When AgIn2AsTe2 (001) in I-4m2 is calculated with r2SCAN+rVV10 (remark: may be polar), the surface energy γ is 0.90 J/m2.
When the (111) surface of Fe13Pt3 in Amm2 is calculated with r²SCAN, the surface energy γ is 2.26 J/m2.
We ran r²SCAN on LiRu2Si (331) in Fm-3m and found that its surface energy γ is 2.01 J/m2.
We ran r²SCAN on CaNb2O6 (012) in P2_1/c and found that its surface energy γ is 0.84 J/m2.
When ordered KTe0.5Se1.5 (102) in P2_1/c is calculated with r2SCAN+rVV10, the surface energy γ is 0.23 J/m2.
When Zr2NiSi (11-2) in P2_1/m (spin-restricted) is calculated with r²SCAN, the surface energy γ is 1.74 J/m2.
We ran r2SCAN+rVV10 on AgCuAl2Te4 (110) in I-4 and found that its surface energy γ is 0.69 J/m2.
We ran r²SCAN on the (100) surface of Nb2C in Pnma and found that its surface energy γ is 3.30 J/m2.
We ran r²SCAN on Mg3TeSe2 (010) in Cmc2_1 and found that its surface energy γ is 0.44 J/m2.
When ZrPtGe (112) in Pnma is calculated with r²SCAN, the surface energy γ is 1.75 J/m2.
When the (100) surface of filled skutterudite LaFe4As12 in Im-3 is calculated with r²SCAN, the surface energy γ is 1.04 J/m2.
We ran r²SCAN on Mg2Si2AsP3 (210) in C2 and found that its surface energy γ is 0.88 J/m2.
When ordered Mg0.25Zn0.75O (100) in Pmn2_1 is calculated with r2SCAN+rVV10, the surface energy γ is 1.44 J/m2.
When YBO3 (110) in Cmcm is calculated with r²SCAN, the surface energy γ is 0.80 J/m2.
We ran r²SCAN on Hf3CAs (011) in Cmcm and found that its surface energy γ is 2.03 J/m2.
We ran r²SCAN on the (310) surface of CeU3O8 in Cmmm and found that its surface energy γ is 0.98 J/m2.